DFT results

Crystal & Symmetry & Case & Theory & Result \\
\hline
MnTa2Se4 & C2/m & at 600 K & r2SCAN meta-GGA & median phonon group velocity (heat-carrying modes, κ_max direction) 1.5 km s⁻¹; median lifetime of heat-carrying phonons along the direction of highest thermal conductivity 3.9 ps \\
Ba2Ag(BO3)2 & C2/m & at 600 K & r2SCAN meta-GGA & median speed of heat-carrying phonons along the lowest-κ direction 1.4 km s⁻¹; κ-weighted median phonon lifetime for transport along the least conductive direction 3.3 ps \\
alpha-VTeO4 & - & at 300 K & r2SCAN+U+rVV10 & median speed of heat-carrying phonons along the lowest-κ direction 1.4 km s⁻¹; κ-weighted median phonon lifetime for transport along the least conductive direction 8.3 ps \\
orthorhombic Li2NiO2 & - & at 600 K & r2SCAN+U & median speed of heat-carrying phonons along the lowest-κ direction 2.6 km s⁻¹; κ-weighted median phonon lifetime for transport along the least conductive direction 5.3 ps \\
rubidium tetrafluoroaluminate (RbAlF4) & Pmmn & at 300 K & r2SCAN meta-GGA & median speed of heat-carrying phonons along the lowest-κ direction 1.7 km s⁻¹; κ-weighted median phonon lifetime for transport along the least conductive direction 1.5 ps \\
CrPSe3S & C2/m & at 300 K & r2SCAN+rVV10 & median phonon group velocity (heat-carrying modes, κ_max direction) 2.1 km s⁻¹; median lifetime of heat-carrying phonons along the direction of highest thermal conductivity 25 ps \\
SrYAgTe3 & Pnma & at 300 K & r2SCAN+rVV10 & median phonon group velocity (heat-carrying modes, κ_max direction) 1.2 km s⁻¹; median lifetime of heat-carrying phonons along the direction of highest thermal conductivity 9.7 ps \\
monoclinic nickel diphosphide & - & at 600 K & r2SCAN meta-GGA & median speed of heat-carrying phonons along the lowest-κ direction 2.5 km s⁻¹; κ-weighted median phonon lifetime for transport along the least conductive direction 34 ps \\
AuCrS4 & P2/m & at 300 K & r2SCAN meta-GGA & median phonon group velocity (heat-carrying modes, κ_max direction) 2.3 km s⁻¹; median lifetime of heat-carrying phonons along the direction of highest thermal conductivity 34 ps \\
CuScF5 & C2/c & at 300 K & r2SCAN meta-GGA & median speed of heat-carrying phonons along the lowest-κ direction 1.9 km s⁻¹; κ-weighted median phonon lifetime for transport along the least conductive direction 3.0 ps \\
strontium titanium trioxide (SrTiO3) & P2_1/m & at 300 K & r2SCAN meta-GGA & median phonon group velocity (heat-carrying modes, κ_max direction) 2.8 km s⁻¹; median lifetime of heat-carrying phonons along the direction of highest thermal conductivity 4.7 ps \\
YSbS3 & P2_1/m & at 300 K & r2SCAN+rVV10 & median speed of heat-carrying phonons along the lowest-κ direction 1.7 km s⁻¹; κ-weighted median phonon lifetime for transport along the least conductive direction 17 ps \\
SrSnSe3 & Pnma & at 300 K & r2SCAN+rVV10 & median phonon group velocity (heat-carrying modes, κ_max direction) 1.4 km s⁻¹; median lifetime of heat-carrying phonons along the direction of highest thermal conductivity 5.0 ps \\
CaAuAs & P63/mmc & at 300 K & r2SCAN meta-GGA & median speed of heat-carrying phonons along the lowest-κ direction 1.1 km s⁻¹; κ-weighted median phonon lifetime for transport along the least conductive direction 7.3 ps \\
Zr2Se & Pnnm & at 600 K & r2SCAN meta-GGA & median phonon group velocity (heat-carrying modes, κ_max direction) 1.8 km s⁻¹; median lifetime of heat-carrying phonons along the direction of highest thermal conductivity 5.5 ps \\
SrBi2Se4 & R-3m & at 300 K & r2SCAN+rVV10 & median speed of heat-carrying phonons along the lowest-κ direction 0.85 km s⁻¹; κ-weighted median phonon lifetime for transport along the least conductive direction 50 ps \\